Ta (Im-3m, no. 229), P diffusing interstitially; PBEsol on rescaled r²SCAN geometries (remark: not checked against measurements); 3D migration energy barrier Em without zero-point correction 0.93 eV; activation energy for three-dimensional migration including r2SCAN zero-point energy 0.90 eV